Simulation summary

* cyclic CCCHCCH(O)CH adsorbed on the Ir(100) surface: rev-vdW-DF2 smallest bond length between O of the adsorbate and Ir of the surface 1.97 angstrom, smallest bond length between C of the adsorbate and Ir of the surface 2.07 angstrom, O–C bond length in the adsorbate 1.41 angstrom, longest C-C bond length in the adsorbate 1.56 angstrom